Calculated properties

B on Si's site next to interstitial F in alpha-quartz SiO2 (P3221) (charge -1, spin 1/2, about C1 symmetry, nucleus: O with 2 Si at 1.66 to 1.84 Å, part of the defect and with the most spin) was studied in DD-PBE0 on HSE06 geometries, where its ¹⁷O Fermi contact term equals -14.3 MHz, its ¹⁷O anisotropic hfi parameter (A∥ − a)/2 equals -89.1 MHz and its spin density integrated over the atom's Voronoi cell equals 0.521 electrons.